Simulation summary

Q: What does HSE06 on r²SCAN geometries give for As substituting for Si at the 90° Si-core basal Shockley partial in SiC in P6₃mc (4H polytype, Burgers vector 1/3⟨1-100⟩, line along ⟨11-20⟩, glide plane (0001), core structure: glide set, with the double-period reconstruction, one defect per 12.3 Å of line) (remark: the same calculation in r2SCAN missed its lab check in Si)?
A: The binding energy to the dislocation in charge state +1 (positive = attractive) is 0.89 eV.

Task: estimate the HSE06 on r²SCAN geometries result for Ta_Si at the vacancy-type Frank partial in Si in Fd3̄m (Burgers vector 1/3⟨111⟩, line along ⟨110⟩, fault plane (111), core structure: 5/7 ring, with every atom fourfold, one defect per 15.4 Å of line) (remark: the same calculation in r2SCAN missed its lab check).
Answer: defect–dislocation interaction energy, attraction counted as positive, Fermi energy 0.17 eV above the valence band edge 2.21 eV and defect–dislocation interaction energy, attraction counted as positive, Fermi energy 0.92 eV above the valence band edge 2.13 eV